{"formula": "8-formula-unit perovskite CaTiO3 cell containing 2 Nb in place of Ti and 1 vacant Ca site", "case": "minimum-energy configuration among those sampled, fully optimized, P1 symmetry, a ≤ b ≤ c in pseudocubic notation", "xc": "DFT-PBEsol", "remark": "not checked against measurements; the perovskite cell's tilts and polarity may come from its cation order", "mean bond angle at the anions that join octahedra [degrees]": 153.8, "largest deviation of a cell angle from 90° [degrees]": 1.2}